First-principles data

[PBEsol ΔSCF on r2SCAN+rVV10 geometries] pristine TiN (100) facet, surface Ti atom (bonded to 5 N, and to O of the adsorbate; level with the adsorbate-free surface's top heavy atom; one of 2 alike) beside reacted tBuCOOH (split into C5H9O2 (on Ti) and H (on Ti)), coverage 0.86 per nm² (remark: its lab check passed, but had no case like this; its calibration, in a metal, may not carry over; other products may be lower): titanium 2p3/2 electron binding energy below the Fermi level after calibration against a single experimental peak = 455.09 eV
[RPBE ΔSCF on r2SCAN+rVV10 geometries] bare (001) surface of C54-TiSi2, surface Ti atom (bonded to 8 Si, and to Cl and Hf of the adsorbate; level with the adsorbate-free surface's top heavy atom; one of 2 alike) beside intact adsorbed HfCl4, coverage 0.64 per nm² (remark: its lab check passed, but had no case like this; the thin slab distorts; the surface is metastable, as it has a lower form; partly dissociated, with a bond stretched by over 18%; its calibration, in a metal, may not carry over): titanium 2p3/2 electron binding energy below the Fermi level after calibration against a single experimental peak = 453.94 eV